sulphur (P3221), Cd at a substitutional site (site 1 of 2), 11.1% Cd substitution / GW (G0W0 from PBEsol) / theoretical width of the largest electronic gap close to E_F 1.786 eV / theoretical energy gap between occupied and unoccupied states 1.786 eV [experiment: undoped S (native sulfur, Fddd): band gap = 2.6 eV (approximate)]
Cs2Rh2Se3S (Cm) / PBEsol / longitudinal wave speed c_L in a polycrystal 4.018 km s⁻¹ / transverse acoustic velocity v_T in polycrystalline form 2.245 km s⁻¹ / Debye temperature (elastic) 258.7 K
Rh3Cu4 (I4/mmm) / r²SCAN / a-axis lattice constant 2.682 angstrom / c-axis length 24.41 angstrom
MgZr2 (C2/m) / LDA / theoretical band gap 0.00 eV
TaCrN (P31m), (10-10) surface, 4.4 Å film / PBEsol / E_surf 2.77 J m-2
YCuS2 (P21/c), neutral Cu vacancy, 32-atom cell, from the pure elements / HSE06 (remark: doubtful: it includes the strain energy of another functional's geometry) / E_form 1.32 eV
As2Se3 (P-3m1), sheet, 2 layers / HISS / theoretical band gap 1.30 eV [experiment: bulk As2Se3 (amorphous): optical gap = 1.76 eV (300 K, liquid quenched)]
L12 Co3Pd / MACE-MPA-0 (machine-learned potential) / bulk modulus 188 GPa
Ca4PdIn (C2/c), (100) surface, 8.5 Å thin film / PBEsol / N(E) within ~0.2 eV of E_F 0.747 states/eV per atom
Ir5Ge7 (I4mm), Ru-for-Ir substitution (5-fold site), 1/15 substitution / r2SCAN+rVV10 / substitution energy E_sub 0.34 eV
In4Ga3P2As5 (R3m), neutral antisite As on the P sublattice (site 1 of 2), calculated in a cell of 42 atoms / r²SCAN / average outward displacement of the defect's nearest neighbors 0.063 angstrom / largest host-atom relaxation distance 0.064 angstrom
Sb6S2Te7 (P-1), neutral Sb vacancy (next to 2 S and 4 Te), calculated in a cell of 30 atoms / HSE06+D3(BJ) / theoretical width of the largest electronic gap close to E_F 0.485 eV / theoretical energy gap between occupied and unoccupied states 0.000 eV
La3Pt4Zn4 (C2/m) / N12 / N(E) within ~0.4 eV of E_F 0.540 states/eV per atom
Zr4O4TeS3 (I4mm) / MACE-MPA-0+D3(BJ) (machine-learned potential) / E_f -2.50 eV atom⁻¹
HfMoN2 (Pnma), (010) surface, 6.0 Å film / r²SCAN / average nearest-neighbor distance 2.046 angstrom / slab thickness between the outermost nuclei 4.526 angstrom / separation of the closest pair of atoms 2.001 angstrom
NaO2Cl (C2/c) / SevenNet-0 (machine-learned potential) / E_f -0.72 eV atom⁻¹ [experiment: formation enthalpy = -307.02 kJ/mol (298 K)]
Ru5PtAg4Cu4 (P-1) / SevenNet-l3i5 (machine-learned potential) / Voigt–Reuss–Hill shear modulus 38.64 GPa / polycrystalline Young's modulus (Hill) 106.7 GPa / maximum phonon frequency at Γ (simulation cell) 218.9 cm-1 / energy relative to the composition-weighted average of Pt3Ag2Cu2 and Ru3Ag2Cu2 in their C2/m forms 8.141 meV per atom / Poisson's ratio (Voigt–Reuss–Hill average) 0.381 / longitudinal wave speed c_L in a polycrystal 4.266 km s⁻¹
LaFAt2 (R3m), freestanding sheet, 4 layers thick / HSE12s (remark: doubtful: the result may have an error that comes from the set-up or the analysis) / electron affinity 3.28 eV
HNiOCl (R3m), (010) surface, 9.7 Å thin film / HISS (remark: doubtful: the result may have an error that comes from the set-up or the analysis) / largest local spin magnetic moment μ_spin 1.737 μ_B
Ca3Al2P4 (C2/c), Ga substituting for Al, 1 in 8 / HSE06 / theoretical width of the largest electronic gap close to E_F 1.910 eV / theoretical energy gap between occupied and unoccupied states 1.910 eV
Zr3Sc5Pb8 (Cm) / PET-OMAD-S (machine-learned potential) / bulk modulus 73 GPa
MgSn5Te6 (C2/m), (010) surface, 19.8 Å thin film / vdW-DF3-opt1 / electron affinity 4.39 eV
4Hc-tantalum(IV) selenide (P63mc) / LDA / N(E) within ~0.4 eV of E_F 0.685 states/eV per atom
BaRhCu2 (R3m), (11-20) surface, 8.6 Å thin film / HSEsol+SOC / work function 2.95 eV
Ga4Al4P5As3 (Pmm2), neutral antisite P on the Ga sublattice (site 2 of 4), calculated in a cell of 32 atoms / LDA / largest local spin magnetic moment μ_spin 0.001 μ_B
Be6NiZn (R-3m), (11-20) surface, 3.7 Å thin film / HSE12 / work function 5.01 eV
LaTa2Fe3 (P4/mmm) / PBEsol / single-crystal elastic constant C33 304.0 GPa / single-crystal elastic constant C44 31.69 GPa / Poisson's ratio (Voigt–Reuss–Hill average) 0.336 / longitudinal wave speed c_L in a polycrystal 4.581 km s⁻¹ / transverse acoustic velocity v_T in polycrystalline form 2.279 km s⁻¹ / Debye temperature (elastic) 304.7 K
scheelite-type CaMoO4 (I41/a), P substituting for O, 1 in 16 / r²SCAN / substitution energy E_sub 6.57 eV
Li2AlGaSeTe3 (P1) / r²SCAN / average volume per atom 28.3 Å³ per atom
Au4Cu (I4/mmm), (110) surface, 8.1 Å thin film / PBEsol / E_surf 1.30 J m-2 [experiment: Cu0.2Au0.8 (alloy): mean surface energy = 1.14 J/m² (1123 K)]
InAl4As3Sb2 (Cm), (010) surface, 4.2 Å thin film / HSE06 / E_surf 0.51 J m-2
Mg2Cd5HgTe8 (Cm) / PBEsol / theoretical width of the largest electronic gap close to E_F 0.829 eV / theoretical energy gap between occupied and unoccupied states 0.829 eV